| Formula | Symmetry | System | Functional | Remark | Specific surface energy [J m⁻²] |
|---|---|---|---|---|---|
| Nb5W4(100) surface | I4/mmm, #139 | film thickness 9.7 Å | r2SCAN+SOC | doubtful: it includes the strain energy of another functional's geometry | 3.80 |